Calculated properties

Within LAK on r²SCAN geometries, an O atom (bonded to 1 Ga and 3 Zn; 3.43 Å from the defect) at interstitial H (charge -1; as H on metal; nearest metals Zn at 1.7 Å, Zn at 1.8 Å, Ga at 3.0 Å, Ga at 3.1 Å and Ga at 3.1 Å) in amorphous GaZnO_x (Ga/Zn = 1/1) (remark: such values missed their lab check; a learned potential made the glass; usually not the lowest form at this charge; the sign means little, as η is near 1) is found to have a ¹⁷O quadrupolar coupling constant C_Q of 3.92 MHz.
Pt on Si's site next to interstitial Li in diamond cubic Si (Fd-3m) (charge +1, C3v symmetry) was studied in PBEsol at r²SCAN's lattice (remark: the ground state's spin is unsure), where its average Li–Si bond length (3 bonds of the defect Li, 64-site supercell, single k-point) equals 2.432 Å.
Within LAK on r²SCAN geometries, an O atom (bonded to 1 In and 2 Ga; 3.49 Å from the defect) at an O vacancy (charge +2; the missing O was bonded to 4 In; nearest metals In at 2.0 Å, In at 2.3 Å, In at 2.3 Å, In at 2.4 Å and Ga at 3.8 Å) in amorphous In-Ga-Zn-O (In:Ga:Zn = 2:3:1) (remark: such values missed their lab check; a learned potential made the glass; includes a lasting rearrangement of the glass) is found to have a ¹⁷O quadrupolar coupling constant C_Q of 4.96 MHz.
The complex formed by silicon-site boron and silicon-site aluminum (B_Si–Al_Si) in 4H-SiC (ground-state configuration in each charge state) was studied in HSE06 (remark: the pair may not be bound; not checked against measurements), where its formation energy change ΔE_form at the VBM for defect charge -2 and a -1.5% hydrostatic change in cell volume equals -52 meV, its formation energy change ΔE_form at the VBM for defect charge -2 and a +1.5% hydrostatic change in cell volume equals 45 meV, its strain-induced shift in formation energy under -2% in-plane biaxial strain on (001), q = -2, E_F = E_VBM equals -303 meV, its strain-induced shift in formation energy under +2% in-plane biaxial strain on (001), q = -2, E_F = E_VBM equals -98 meV, its formation energy at -1% strain under [100] uniaxial stress relative to the unstrained crystal, charge state -2, energetically most favourable orientation, Fermi level at the valence band maximum equals -166 meV and its formation energy at +1% strain under [100] uniaxial stress relative to the unstrained crystal, charge state -2, energetically most favourable orientation, Fermi level at the valence band maximum equals -58 meV.
Within HISS, Al2O3/GaN(0001) with N_O near the interface (1.1 Å into the amorphous Al2O3 from interface 1, the Ga face, (0001), of GaN against Al2O3, at a site bonded to 2 Al + 1 Ga, Fermi level at the VBM of GaN, against N2 molecules and O2 molecules) (remark: one site in one model; includes a wider rearrangement of the stack; not checked against measurements) is found to have a defect formation energy E_f for q = +4 of 3.03 eV.
Within B3LYP-D4/C-PCM, the third transition state in the aqueous cleavage of the Si-O bond of SiF3-OAl(OH)2(H2O) (a cluster model of a silicate of Al) by HF (3 further explicit waters, etchant at 1 mol/L, associative path; at this point: Si-O forms) is found to have a Si–O distance to the leaving group of 1.746 Å, an absolute value of the imaginary frequency of 86 cm^-1, a r(Si–O, forming) of 3.093 Å and an angle θ between the incipient bond and the bond to the leaving group (LG) of 73 deg.
Within rev-vdW-DF2, the dissociation step *CH2CCHC → *CH2C + *CHC on N/Ir(111) with 3.9 N atoms per nm² already on the surface (surface cell area 1.03 nm²) (remark: this method missed its lab check on clean surfaces' barriers) is found to have a barrier height from the adsorbed reactant to the transition state of 1.46 eV, a reverse barrier referenced to the products adsorbed separately of 1.01 eV and an E_TS(covered) − E_TS(clean), both relative to the gas phase of 0.83 eV.
Within CCSD(T) with a fixed core hole on r²SCAN+rVV10 geometries, an O atom (bonded to H and C) of gaseous formic acid (HCOOH) (free molecule) is found to have an O 1s BE shift from O with 2 bonded H neighbors in H2O vapor of 0.83 eV.
Within ωB97M-V/SMD//B3LYP-D4, the first intermediate (IM1) of the aqueous Si(OH)2F-OSi(OH)3 + H3PO4 reaction (Si–O cleavage, SiO2 cluster model) (4 further explicit waters, etchant at 1 mol/L, associative path; at this point: adduct) is found to have a Si–O(leaving group) Wiberg bond index of 0.68, an IAO-derived charge of the silicon center of 1.93 e and an IAO partial charge of the leaving oxygen atom of -1.03 e.
Within PBEsol, ZrO2:(Ca,W) in the polar Pca2₁ phase, on 3.12% and 3.12% of cation sites respectively (zero external stress, one Zr30CaWO64 SQS supercell, one domain, index 1 for the long axis and 3 for the polar axis, pointing along P relative to fluorite) (remark: not checked against measurements) is found to have a C11 of 338 GPa, a C22 of 361 GPa, a C33 of 349 GPa, a C23 of 121 GPa, a C13 of 103 GPa and a C12 of 134 GPa.
The open ledge with line direction [11-2] on the (111)-oriented surface of cobalt silicide CoSi2 (CaF₂ structure, non-reconstructed, from vicinal (597) with monolayer steps separated by 13.2 Å terraces, complete Si–Co–Si sandwich on top, step-edge termination with the third lowest PBEsol energy midway between the Si-rich and Co-rich limits, fewest neighbors on Co (4), 1 fewer Si per edge repeat than bulk and terraces account for) was studied in PBEsol (remark: such dipoles came out smaller than the few measured ones), where its step dipole moment per repeat unit (positive when it reduces the work function) equals 0.732 D.
Within optB88-vdW//rev-vdW-DF2, the reaction Ru(chd)(CO)3* → Ru(cyclo[CH2CHCHCHCHCH])(CO)3* + H* on Al-terminated RuAl(100) precovered with 1.9 CH3CH(CH2)CH3 per nm² (1.61 nm² cell, chd: 1,3-cyclohexadiene) (remark: the same calculation in rev-vdW-DF2 missed its lab check on clean surfaces' barriers) is found to have a barrier height from the adsorbed reactant to the transition state of 1.23 eV.